H loss from adsorbed HCHO to give HCO* and H* on Mo(110) after preadsorption of 2.3 C5H5 per nm², 1.75 nm² surface supercell by r2SCAN+rVV10//rev-vdW-DF2 (remark: the same calculation in rev-vdW-DF2 missed its lab check on clean surfaces' barriers; any barrier to entering the layer is left out) => transition-state energy referenced to the vapour-phase reactant -2.24 eV
splitting of adsorbed O₂ into 2 adsorbed oxygen atoms on the rhodium (211) surface carrying 1.7 cyclopentadienyl groups per square nanometer, 1.78 nm² surface supercell by r2SCAN+rVV10//rev-vdW-DF2 (remark: the same calculation in rev-vdW-DF2 missed its lab check on clean surfaces' barriers; the search may have missed a lower arrangement of the layer; any barrier to entering the layer is left out; the slab's lower magnetic state isn't used) => transition-state energy referenced to the vapour-phase reactant -2.03 eV